DFT results

CdSnSr (Pnma, No. 62) by r2SCAN => width of the photon-energy range with indefinite permittivity 0.00 eV, chroma C* 3, CIELAB L* 81, colour coordinate a* -3, b* (yellowness/blueness) 0.00, lowest principal plasma energy 1.27 eV
CaCuMg (Pnma, No. 62) by r2SCAN+rVV10 => width of the photon-energy range with indefinite permittivity 0.00 eV, chroma C* 5, CIELAB L* 91, colour coordinate a* -2, b* (yellowness/blueness) 5, lowest principal plasma energy 4.25 eV
BiSn$_{2}$Te$_{2}$ (R-3m, No. 166) by r2SCAN => width of the photon-energy range with indefinite permittivity 0.00 eV, chroma C* 4, CIELAB L* 89, colour coordinate a* -1, b* (yellowness/blueness) -4, solar-weighted absorptance of a planar surface 26 %
CaGaGe (P6$_{3}$/mmc, No. 194) by r2SCAN => width of the photon-energy range with indefinite permittivity 0.00 eV, chroma C* 2, CIELAB L* 77, colour coordinate a* 1, b* (yellowness/blueness) 1, lowest principal plasma energy 1.83 eV
InLi$_{2}$Sn (P4/mmm, No. 123) by r2SCAN+rVV10 => width of the photon-energy range with indefinite permittivity 0.00 eV, chroma C* 3, CIELAB L* 94, colour coordinate a* -1, b* (yellowness/blueness) 2, lowest principal plasma energy 7.91 eV
Ti2Ag2Al (I4/mmm) by r2SCAN => width of the photon-energy range with indefinite permittivity 0.00 eV, chroma C* 4, CIELAB L* 79, colour coordinate a* -2, b* (yellowness/blueness) 3, lowest principal plasma energy 1.51 eV
CaMgPb$_{2}$ (Fm-3m, No. 225) by r2SCAN => width of the photon-energy range with indefinite permittivity 0.00 eV, chroma C* 26, CIELAB L* 85, colour coordinate a* 10, b* (yellowness/blueness) 24, lowest principal plasma energy 7.99 eV
SZr$_{2}$ (Pnnm, No. 58) by r2SCAN+rVV10 => width of the photon-energy range with indefinite permittivity 0.00 eV, chroma C* 3, CIELAB L* 78, colour coordinate a* 0.00, b* (yellowness/blueness) 3, lowest principal plasma energy 1.62 eV